First-principles data

formula  system  method  remark  result
a-In–Ga–Zn–O with cation ratio In:Ga:Zn = 2:3:1  In atom (neighbours O at 2.10, 2.11, 2.15, 2.25, 2.29 and 2.63 Å; nearest metal Ga at 3.12 Å; 4.17 Å from the defect) at an O vacancy (charge +1; the missing O was bonded to 2 In and 1 Ga; nearest metals In at 1.7 Å, Ga at 1.8 Å, In at 2.5 Å, Ga at 2.9 Å and Zn at 3.0 Å)  HSE06 on r²SCAN geometries  a learned potential made the glass; this form is never the stable one in HSE06  net s spin on the atom (in its PAW sphere) 0.003 electrons; net p spin on the atom (in its PAW sphere) 0.003 electrons; net d spin on the atom (in its PAW sphere) 0.001 electrons
low-density a-InGaZnO4 (ρ = 5.24 g/cm³)  O atom (neighbours Zn at 1.92 Å (which has 4 O), Zn at 1.99 Å (4 O), In at 2.03 Å (4 O), Zn at 2.32 Å (4 O); 3.57 Å from the defect) at an O vacancy holding one H (charge 0; as H on metal; the missing O was bonded to 2 In and 2 Zn; nearest metals In at 1.8 Å, In at 2.2 Å, Zn at 2.3 Å, Zn at 2.5 Å and Ga at 4.0 Å)  r²SCAN  a learned potential made the glass; this form is never the stable one in HSE06  net s spin on the atom (in its PAW sphere) 0.005 electrons; net p spin on the atom (in its PAW sphere) 0.050 electrons
a-GaZnO (Ga:Zn = 1:5)  Ga atom (neighbours O at 1.83, 1.83 and 1.87 Å; nearest metal Zn at 2.80 Å; 1.69 Å from the defect) with the most spin in its sphere at an O vacancy (charge +1; the missing O was bonded to 1 Ga and 3 Zn; nearest metals Ga at 1.7 Å, Zn at 1.8 Å, Zn at 2.8 Å, Zn at 2.8 Å and Zn at 3.1 Å)  HSE06 on r²SCAN geometries  a learned potential made the glass; this form is never the stable one in HSE06  net s spin on the atom (in its PAW sphere) 0.077 electrons; net p spin on the atom (in its PAW sphere) 0.102 electrons; net d spin on the atom (in its PAW sphere) 0.015 electrons
a-InZnO (In:Zn = 1:3)  O atom (neighbours Zn at 1.97 Å (which has 4 O), Zn at 2.03 Å (4 O), Zn at 2.15 Å (4 O), In at 2.19 Å (4 O); 3.52 Å from the defect) at an O vacancy (charge +1; the missing O was bonded to 2 In and 1 Zn; nearest metals Zn at 1.8 Å, In at 2.2 Å, In at 2.3 Å, Zn at 3.2 Å and Zn at 3.3 Å)  HSE06 on r²SCAN geometries  a learned potential made the glass; it may ionize in a larger cell; this form is never the stable one in HSE06  net s spin on the atom (in its PAW sphere) 0.005 electrons; net p spin on the atom (in its PAW sphere) 0.057 electrons
amorphous In-Ga-Zn oxide (In:Ga:Zn = 1:1:2)  O atom (neighbours In at 2.11 Å (which has 4 O), Zn at 2.18 Å (4 O), Zn at 2.23 Å (5 O), In at 2.28 Å (5 O); 2.64 Å from the defect) at an O vacancy (charge +1; the missing O was bonded to 2 In and 1 Ga; nearest metals Ga at 1.8 Å, In at 2.2 Å, In at 2.2 Å, Ga at 3.3 Å and Ga at 3.5 Å)  HSE06 on r²SCAN geometries  a learned potential made the glass; it may ionize in a larger cell; this form is never the stable one in HSE06  net s spin on the atom (in its PAW sphere) 0.008 electrons; net p spin on the atom (in its PAW sphere) 0.048 electrons
a-In–Ga–Zn–O with cation ratio In:Ga:Zn = 1:3:6  Zn atom (neighbours O at 1.93, 1.95 and 2.09 Å; nearest metal Ga at 2.68 Å; 4.52 Å from the defect) at an O vacancy holding one H (charge 0; as H on metal; the missing O was bonded to 1 Ga and 3 Zn; nearest metals Ga at 1.8 Å, Zn at 2.0 Å, Zn at 2.0 Å, Zn at 2.6 Å and In at 3.3 Å)  HSE06 on r²SCAN geometries  a learned potential made the glass; this form is never the stable one in HSE06  net s spin on the atom (in its PAW sphere) 0.014 electrons; net p spin on the atom (in its PAW sphere) 0.032 electrons; net d spin on the atom (in its PAW sphere) 0.030 electrons
amorphous Ga2O3  Ga atom (neighbours O at 1.85, 1.85, 1.89 and 1.91 Å; nearest metal Ga at 2.99 Å; 4.38 Å from the defect) at an O vacancy (charge +1; the missing O was bonded to 3 Ga; nearest metals Ga at 1.8 Å, Ga at 1.9 Å, Ga at 2.6 Å, Ga at 3.1 Å and Ga at 3.5 Å)  LAK on r²SCAN geometries  a learned potential made the glass; this form is never the stable one in HSE06  net s spin on the atom (in its PAW sphere) 0.004 electrons; net p spin on the atom (in its PAW sphere) 0.004 electrons; net d spin on the atom (in its PAW sphere) 0.001 electrons
a-In–Ga–Zn–O with cation ratio In:Ga:Zn = 5:1:6  H atom (neighbours Zn at 1.67 Å (which has 3 O), Zn at 1.73 Å (4 O); nearest O at 2.38 and 2.52 Å) with the most spin in its sphere at interstitial H (charge 0; as H on metal; nearest metals Zn at 1.7 Å, Zn at 1.7 Å, In at 3.0 Å, Ga at 3.3 Å and Zn at 3.7 Å)  HSE06 on r²SCAN geometries  a learned potential made the glass; the structure isn't a minimum in HSE06; this form is never the stable one in HSE06  net s spin on the atom (in its PAW sphere) 0.176 electrons